DFT results

alpha-quartz SiO2 (P3221, No. 154), hafnium–sulfur defect pair (Hf_Si–S_O), charge -1, spin 1/2, about C1 symmetry, nucleus: O with 2 Si at 1.59 to 1.64 Å, 3.82 Å from the atom with the most spin; r2SCAN on HSE06 geometries (remark: this charge is never the stable one; in a test radical the isotropic part was over 25% off the all-electron value); isotropic hyperfine parameter a for ¹⁷O: -21.4 MHz; anisotropic ¹⁷O hyperfine coupling constant b (A∥ = a + 2b): -4.58 MHz
N at an O site in the (-111) twin boundary of the monoclinic HfO2 polymorph, substitutional on O, 3.1 Å off the boundary plane, supercell charge -1, area per solute 1.32 nm²; DFT (r2SCAN) (remark: not checked against measurements; no finite-size charge correction; the two grains differ in potential); impurity segregation energy with respect to a substitutional lattice site in bulk HfO2 (negative if bound): -0.09 eV